DFT results

At the r2SCAN+rVV10 level, Mo(C6H6)2 adsorbed on a full inhibitor layer of bis(dimethylamino)dimethylsilane (bound by SiMe2(NMe2)2 + H* → SiC4H12N* + C2H7N; 2.1 per nm²), less one molecule per cell, on amorphous SiO₂ film surface with an areal OH density of 4.1/nm² (1.45 nm² surface unit cell) (remark: not checked against measurements; a structure isn't fully relaxed; one patch of a glass that a learned potential made; the reference layer relaxed to a lower form; the slab has a lower form) shows a non-dissociative adsorption energy (negative if bound) of -0.74 eV.